DFT results

monoclinic PbCd$_2$ZnSe$_4$(010) slab (Cm, no. 8), 10.6-Å-thick slab by N12 => electron affinity (EA) 3.70 eV
cubic Ti$_4$Ni$_2$O (Fd$\bar{3}$m, no. 227), platinum dopant on a nickel site (PtNi), 1/8 substitution by HSE06 (remark: doubtful: it includes the strain energy of another functional's geometry) => ΔE$_{sub}$ -1.06 eV
tetragonal YMnPdSi$_2$(100) slab (I$\bar{4}$m2, no. 119), 8.0-Å-thick slab by optPBE-vdW => total magnetic moment per atom 0.66 μB per atom
tetragonal NbW$_3$Si$_8$ (P4/mmm, no. 123), neutral tungsten vacancy (VW) (site 2 of 2), 48 atoms/cell by MS-B86bl => D(E) averaged from about 0.4 eV below to about 0.4 eV above E$_F$ 0.226 states/eV per atom
monoclinic CaMg$_8$Al$_4$ (C2/m, no. 12), neutral native magnesium interstitial (Mg$_\text{i}$), 26 atoms/cell by r2SCAN => greatest distance moved by any host atom 1.737 Å
tetragonal FeCo$_2$S$_4$ (I4$_1$/amd, no. 141), neutral cobalt vacancy (VCo), 28 atoms/cell by PBEsol+DMFT => highest long-lived on-site d-electron moment in the paramagnetic (PM) phase 0.811 μB, largest unscreened (instantaneous) d-shell local moment 1.987 μB
φ-AgIn2 (I4/mcm), V substituting for In, 1 in 16 by PBEsol => D(E) averaged from about 0.4 eV below to about 0.4 eV above E$_F$ 0.460 states/eV per atom, DOS spin polarization near E$_F$ 14.52 %, cell spin magnetic moment 3.005 μB, largest atomic spin magnetic moment 2.732 μB
monoclinic ordered PbSe$_{0.5}$Te$_{0.5}$ (Pm, no. 6), antimony dopant on a tellurium site (SbTe) (site 3 of 3), 1/6 substitution by HSE06 => ΔE$_{sub}$ 1.56 eV
triclinic Cu$_4$Ga$_3$AlSe$_8$ (P1, no. 1) by M05 => calculated widest band gap in the vicinity of the Fermi level 2.635 eV, calculated gap between the highest occupied and lowest unoccupied levels 2.635 eV
tetragonal Mn$_5$ZnGa$_4$ (P4/mmm, no. 123) by PBEsol => DOS spin polarization near E$_F$ -32.29 %, shear modulus (VRH average) 77.85 GPa, Young's modulus (Voigt–Reuss–Hill average) 198.2 GPa, c$_{11}$ 286.7 GPa, c$_{12}$ 59.88 GPa, c$_{13}$ 113.1 GPa
Ba2Pd6GaAs (R-3m) by r2SCAN => a 6.666 Å, cell parameter along the c axis 17.08 Å
orthorhombic ScCuB(100) slab (Cmcm, no. 63), 3.4-Å-thick slab by r2SCAN+D3(BJ)-ATM => specific surface energy 2.35 J m-2
rhombohedral WSn$_3$S$_4$Se$_4$ (R3m, no. 160), neutral sulfur vacancy (VS) (next to 3 Sn), 48 atoms/cell by rev-vdW-DF2 => D(E) averaged from about 0.4 eV below to about 0.4 eV above E$_F$ 0.305 states/eV per atom
MgHgSe2 (Cm), (010) surface, 6.4 Å film by r2SCAN => electron affinity (EA) 4.02 eV
orthorhombic In$_3$AlP$_2$Sb$_2$ (Cmm2, no. 35), tin dopant on an antimony site (SnSb), 1/8 substitution by HSE06 (remark: doubtful: the cell isn't fully relaxed) => calculated gap between the highest occupied and lowest unoccupied levels 0.000 eV
rhombohedral LaH$_2$Cl (R$\bar{3}$m, no. 166), 2D form, 1L by r2SCAN+D4 => ionization energy 6.48 eV
TaMoS4 (Pmma) by r2SCAN+rVV10 => enthalpy of formation -1.16 eV per atom
Ca2Ir2Ga (Immm) by OFR2 => D(E) averaged from about 0.2 eV below to about 0.2 eV above E$_F$ 0.425 states/eV per atom
tetragonal Hf$_4$InSn (P4/mcc, no. 124) by HISS => D(E) averaged from about 0.4 eV below to about 0.4 eV above E$_F$ 0.462 states/eV per atom
Sc$_2$CuS, slab cut parallel to the (110) plane, film thickness ~10 Å, plane indexed on the ordered lattice, Y replacing the outermost Sc atoms by PBEsol => D(E) averaged from about 0.2 eV below to about 0.2 eV above E$_F$ 0.779 states/eV per atom
tetragonal MnGaGe(100) slab (I4/mmm, no. 139), 7.8-Å-thick slab by HSE12s => total magnetic moment per atom 1.38 μB per atom
cubic Na$_3$NbSe$_4$(001) slab (I$\bar{4}$3m, no. 217), 18.4-Å-thick slab by PBEsol => electron affinity (EA) 4.38 eV
RuNi2Cu (P-6m2), (11-20) surface, 3.8 Å film by PBEsol => specific surface energy 2.69 J m-2
monoclinic Ge$_2$Si$_{13}$C (Cm, no. 8), neutral silicon vacancy (VSi) (site 10 of 13), 32 atoms/cell by mTASK (remark: doubtful: a label or description may not fit the structure that was computed) => D(E) averaged from about 0.4 eV below to about 0.4 eV above E$_F$ 0.138 states/eV per atom
delafossite PdCoO2 (R-3m), Mn substituting for Co, 1 in 7 by r2SCAN+rVV10 => D(E) averaged from about 0.4 eV below to about 0.4 eV above E$_F$ 0.316 states/eV per atom, DOS spin polarization near E$_F$ 4.11 %, cell spin magnetic moment 3.307 μB, largest atomic spin magnetic moment 2.786 μB
tetragonal Hf$_2$PdCu$_2$ (P4/mbm, no. 127) by optB86b-vdW => D(E) averaged from about 0.4 eV below to about 0.4 eV above E$_F$ 0.794 states/eV per atom
orthorhombic Y$_2$FeIrGa$_4$ (Amm2, no. 38) by HISS (remark: not the ground state) => total magnetic moment per atom 0.35 μB per atom
Os3As2 (P-3m1) by r2SCAN+SOC => D(E) averaged from about 0.4 eV below to about 0.4 eV above E$_F$ 0.679 states/eV per atom
YbNi4P2 (P42/mnm), neutral Ni-on-P antisite, 28-atom cell by PBEsol => D(E) averaged from about 0.4 eV below to about 0.4 eV above E$_F$ 1.770 states/eV per atom
hexagonal WMo$_3$Se$_6$Te$_2$ (P$\bar{6}$m2, no. 187), neutral tungsten-on-molybdenum antisite (WMo) (site 1 of 2), 36 atoms/cell by DD-RSH-CAM => calculated widest band gap in the vicinity of the Fermi level 0.969 eV, calculated gap between the highest occupied and lowest unoccupied levels 0.969 eV
monoclinic Ag$_4$Sn$_2$Se$_5$ (C2/m, no. 12), bismuth dopant on a tin site (BiSn), 1/6 substitution by LDA => D(E) averaged from about 0.4 eV below to about 0.4 eV above E$_F$ 0.419 states/eV per atom
cubic CdPb$_3$S$_4$ (Pm$\bar{3}$m, no. 221) by r2SCAN+rVV10 => D(E) averaged from about 0.4 eV below to about 0.4 eV above E$_F$ 0.087 states/eV per atom